First-principles data

| Crystal | Symmetry | Method | Remark | Result |
|---|---|---|---|---|
| SnSe2/WSSe bilayer | - | r2SCAN+rVV10 | unreliable, as it has next to no gap | binding energy E_b 15.1 meV/Å^2; interlayer separation 3.52 Å; interface dipole (ID) 0.0438 eV |
| AlP(110)/GaP(110) | - | r2SCAN+rVV10 | - | W_sep 2.22 J m-2; minimum distance across the interface d_min 2.35 Å; dipole-induced potential shift at the interface -0.150 eV |
| CaSnO3 | Pnma | r²SCAN | - | magnetic moment 0.00 μB/atom |
| MgCl2(0001)/GaGeTe(0001) heterointerface | - | r2SCAN+rVV10 with HSE06 band edges | - | valence band lineup (MgCl2 measured from GaGeTe) -4.34 eV; conduction band lineup (MgCl2 measured from GaGeTe) 1.86 eV |